First-principles data

Crystal	Case	Theory	Remark	Result
an isolated pair of neutral C and La atoms	lowest electronic state found, spin-unrestricted	scalar-relativistic r2SCAN	-	net number of unpaired spins at a separation of 0.15 Å 3; net number of unpaired spins at a separation of 0.2 Å 3; net number of unpaired spins at a separation of 0.25 Å 3; net number of unpaired spins at a separation of 0.3 Å 1; net number of unpaired spins at a separation of 0.35 Å 1; net number of unpaired spins at a separation of 0.4 Å 1
isolated system of one neutral magnesium atom and one neutral silver atom	lowest electronic state found, unrestricted calculation	scalar-relativistic r2SCAN	-	net number of unpaired spins at a separation of 0.2 Å 1; net number of unpaired spins at a separation of 0.25 Å 1; net number of unpaired spins at a separation of 0.3 Å 1; net number of unpaired spins at a separation of 0.35 Å 1; net number of unpaired spins at a separation of 0.4 Å 3; net number of unpaired spins at a separation of 0.45 Å 3
an isolated pair of neutral Ba and Tl atoms	lowest electronic state found, spin-unrestricted	scalar-relativistic MP2	unlike r2SCAN's	net number of unpaired spins at a separation of 0.8 Å 5; net number of unpaired spins at a separation of 1 Å 3
an isolated pair of neutral Se and In atoms	lowest electronic state found, spin-unrestricted	scalar-relativistic r2SCAN	-	net number of unpaired spins at a separation of 1.4 Å 1; net number of unpaired spins at a separation of 1.5 Å 1; net number of unpaired spins at a separation of 1.6 Å 1; net number of unpaired spins at a separation of 1.8 Å 1; net number of unpaired spins at a separation of 2 Å 1; net number of unpaired spins at a separation of 2.2 Å 1
isolated system of one neutral bromine atom and one neutral antimony atom	lowest electronic state found, unrestricted calculation	scalar-relativistic r2SCAN	-	net number of unpaired spins at a separation of 0.7 Å 2; net number of unpaired spins at a separation of 0.8 Å 2; net number of unpaired spins at a separation of 0.9 Å 2; net number of unpaired spins at a separation of 1 Å 2; net number of unpaired spins at a separation of 1.1 Å 2; net number of unpaired spins at a separation of 1.2 Å 2
an isolated pair of neutral I and Bi atoms	lowest electronic state found, spin-unrestricted	scalar-relativistic PBE0	unlike r2SCAN's	net number of unpaired spins at a separation of 0.6 Å 2; net number of unpaired spins at a separation of 0.7 Å 6
isolated system of one neutral silicon atom and one neutral argon atom	lowest electronic state found, unrestricted calculation	scalar-relativistic LDA	unlike r2SCAN's	net number of unpaired spins at a separation of 0.45 Å 2; net number of unpaired spins at a separation of 0.5 Å 2; net number of unpaired spins at a separation of 0.6 Å 2; net number of unpaired spins at a separation of 0.7 Å 2; net number of unpaired spins at a separation of 0.8 Å 2
isolated system of one neutral lithium atom and one neutral nickel atom	lowest electronic state found, unrestricted calculation	scalar-relativistic r2SCAN	-	net number of unpaired spins at a separation of 0.07 Å 1; net number of unpaired spins at a separation of 0.1 Å 1; net number of unpaired spins at a separation of 0.125 Å 1; net number of unpaired spins at a separation of 0.15 Å 1; net number of unpaired spins at a separation of 0.2 Å 1; net number of unpaired spins at a separation of 0.25 Å 1
isolated system of one neutral boron atom and one neutral antimony atom	lowest electronic state found, unrestricted calculation	scalar-relativistic LDA	unlike r2SCAN's	net number of unpaired spins at a separation of 1.8 Å 0.00
isolated system of one neutral fluorine atom and one neutral tin atom	lowest electronic state found, unrestricted calculation	scalar-relativistic r2SCAN	-	net number of unpaired spins at a separation of 0.5 Å 3; net number of unpaired spins at a separation of 0.6 Å 1; net number of unpaired spins at a separation of 0.7 Å 1; net number of unpaired spins at a separation of 0.8 Å 1; net number of unpaired spins at a separation of 0.9 Å 3; net number of unpaired spins at a separation of 1 Å 3
isolated system of one neutral cobalt atom and one neutral iridium atom	lowest electronic state found, unrestricted calculation	scalar-relativistic ωB97M-V	unlike r2SCAN's	net number of unpaired spins at a separation of 0.5 Å 0.00; net number of unpaired spins at a separation of 1.5 Å 2; net number of unpaired spins at a separation of 1.6 Å 2; net number of unpaired spins at a separation of 2 Å 4
isolated system of one neutral magnesium atom and one neutral strontium atom	lowest electronic state found, unrestricted calculation	scalar-relativistic r2SCAN	-	net number of unpaired spins at a separation of 1.5 Å 2; net number of unpaired spins at a separation of 1.6 Å 2; net number of unpaired spins at a separation of 1.8 Å 2; net number of unpaired spins at a separation of 2 Å 2; net number of unpaired spins at a separation of 2.2 Å 2; net number of unpaired spins at a separation of 2.4 Å 2
isolated system of one neutral aluminum atom and one neutral nickel atom	lowest electronic state found, unrestricted calculation	scalar-relativistic r2SCAN	-	net number of unpaired spins at a separation of 0.2 Å 1; net number of unpaired spins at a separation of 0.25 Å 1; net number of unpaired spins at a separation of 0.3 Å 1; net number of unpaired spins at a separation of 0.35 Å 1; net number of unpaired spins at a separation of 0.4 Å 1; net number of unpaired spins at a separation of 0.45 Å 1
isolated system of one neutral chromium atom and one neutral platinum atom	lowest electronic state found, unrestricted calculation	scalar-relativistic r2SCAN	-	net number of unpaired spins at a separation of 0.3 Å 2; net number of unpaired spins at a separation of 0.35 Å 2; net number of unpaired spins at a separation of 0.4 Å 2; net number of unpaired spins at a separation of 0.45 Å 2; net number of unpaired spins at a separation of 0.5 Å 2; net number of unpaired spins at a separation of 0.6 Å 4
an isolated pair of neutral Ge and Ta atoms	lowest electronic state found, spin-unrestricted	scalar-relativistic CCSD(T)	unlike r2SCAN's	net number of unpaired spins at a separation of 1.6 Å 1; net number of unpaired spins at a separation of 1.8 Å 1; net number of unpaired spins at a separation of 2 Å 1; net number of unpaired spins at a separation of 2.2 Å 1
an isolated pair of neutral Be and Ru atoms	lowest electronic state found, spin-unrestricted	scalar-relativistic LDA	unlike r2SCAN's	net number of unpaired spins at a separation of 1.1 Å 0.00